Simulation summary

DFT-PBEsol run on Hf3ZrV4Sn4 (#38) (remark: doubtful: the cell and its end members may not have kept one structure) finished: enthalpy of mixing ΔH_mix from the I4/mmm end members HfVSn and ZrVSn = -0.147 meV atom⁻¹
r²SCAN+D3(BJ)-ATM+SOC run on HfZrV2Sn2 (#63) (remark: doubtful: the cell and its end members may not have kept one structure) finished: enthalpy of mixing ΔH_mix from the I4/mmm end members HfVSn and ZrVSn = 0.561 meV atom⁻¹